First-principles data

We ran HSE on Sr16Ca8Ti23TeO72 in P1 and found that its bandgap calculated with spin–orbit coupling (SOC) is 1.99 eV.
When trigonal K₂LaTh₅O₁₁N in P-3m1, #164 is calculated with HSE, the bandgap calculated with spin–orbit coupling (SOC) is 3.86 eV, the crystal density is 7.92 g/cm3 and the decomposition energy (negative if stable) is 46 meV atom⁻¹.
We ran HSE on orthorhombic NaLi₂Mg₆Ga₃Te₁₂ in Pmn2₁, #31 and found that its bandgap calculated with spin–orbit coupling (SOC) is 2.41 eV.
We ran HSE on monoclinic Cs₄BeGa₃Ti₃O₁₂(AsO₄) in P2₁, #4 and found that its bandgap calculated with spin–orbit coupling (SOC) is 5.59 eV, its crystal density is 4.02 g/cm3 and its decomposition energy (negative if stable) is 15 meV atom⁻¹.